First-principles data

Sb substituting for Si at the Σ5 (210)[001] symmetric tilt grain boundary in fluorite NiSi2, one solute atom per 1.30 nm²; r2SCAN meta-GGA (remark: not checked against measurements); lowest segregation energy, referenced to a substitutional site in bulk NiSi2 (negative values favour segregation): -1.49 eV